Compound, Symmetry, Method, Result
monoclinic KScNpCl6, C2/c, r2SCAN+U, volume magnetization μ0M 0.21 T
monoclinic Na4Pd3IrO8, C2/m, DFT-r2SCAN, volume magnetization μ0M 0.061 T; spin polarization at the Fermi level -100 %
monoclinic Cs2PuO2F4, C2/m, r2SCAN+U, volume magnetization μ0M 0.13 T
ScCr2GeS6, R3, DFT-r2SCAN, volume magnetization μ0M 0.33 T; spin polarization at the Fermi level 49 %
LaPuBr5, P21/m, r2SCAN+rVV10, volume magnetization μ0M 0.31 T
orthorhombic La4AlSbN, Cmcm, r2SCAN+rVV10, volume magnetization μ0M 0.035 T; spin polarization at the Fermi level 11 %
rhombohedral Sr3Mn2O6, R-3c, r2SCAN+U, volume magnetization μ0M 0.16 T
trigonal Ba3Rh2HfO9, P-3m1, DFT-r2SCAN, volume magnetization μ0M 0.12 T; spin polarization at the Fermi level -100 %
orthorhombic MnAu8In2, Immm, DFT-r2SCAN, volume magnetization μ0M 0.26 T; spin polarization at the Fermi level -2 %
MgNi2O4, Pbcm, r2SCAN+U, volume magnetization μ0M 0.37 T
orthorhombic La2AlSn2, Immm, DFT-r2SCAN, volume magnetization μ0M 0.049 T; spin polarization at the Fermi level -19 %
monoclinic Am2(CN2)3, C2/m, DFT-r2SCAN, volume magnetization μ0M 0.92 T; spin polarization at the Fermi level 100 %
hexagonal MgHf2Al3, P6_3/mmc, DFT-r2SCAN, volume magnetization μ0M 0.064 T; spin polarization at the Fermi level -20 %
orthorhombic ordered Ba0.8125Sr0.1875, Amm2, DFT-r2SCAN, volume magnetization μ0M 0.005 T
Ba7Ru4O15Cl2, R-3m, DFT-r2SCAN, volume magnetization μ0M 0.046 T; spin polarization at the Fermi level 100 %
tetragonal Pd4Pt, I4/m, DFT-r2SCAN, volume magnetization μ0M 0.34 T; spin polarization at the Fermi level -60 %
orthorhombic C14H16CuN6S2, Cmc2_1, r2SCAN+rVV10, volume magnetization μ0M 0.028 T
tetragonal La5AlSn2, I4/mcm, DFT-r2SCAN, volume magnetization μ0M 0.082 T; spin polarization at the Fermi level 36 %
Li3MnCr2Se6, C2/m, DFT-r2SCAN, volume magnetization μ0M 0.52 T; spin polarization at the Fermi level 100 %
monoclinic PaZrBr5, P2_1/m, r2SCAN+rVV10, volume magnetization μ0M 0.12 T; spin polarization at the Fermi level 7 %
monoclinic Sr2Mg3In2, C2/m, DFT-r2SCAN, volume magnetization μ0M 0.015 T; spin polarization at the Fermi level 3 %
tetragonal CaCrRuP2, I-4m2, DFT-r2SCAN, volume magnetization μ0M 0.39 T; spin polarization at the Fermi level 21 %
Ni15GaGe4, P4/mmm, DFT-r2SCAN, volume magnetization μ0M 0.094 T; spin polarization at the Fermi level -69 %
Cs2MgU3O12, R-3m, DFT-r2SCAN, volume magnetization μ0M 0.043 T; spin polarization at the Fermi level -38 %